Calculated properties

HfTa3In8 (I4/mmm); r2SCAN; volumetric mass density: 10.39 g/cm^3; mean nearest-neighbour (NN) spacing: 2.900 Å; a-axis length: 6.007 Å; lattice parameter c: 14.53 Å; average distance between Hf and its 12 nearest neighbours: 3.048 Å; average distance between Ta and its 12 nearest neighbours: 3.042 Å